DFT results

At the r²SCAN level, Pd at the fcc Cu Σ9 (221)[1-10] symmetric tilt GB (replacing copper 0.5 Å from the grain-boundary plane, one solute atom for every 0.77 nm²) (remark: this method missed its lab check) shows an energy change on moving the solute from a substitutional site in bulk Cu to the segregation site of 0.07 eV.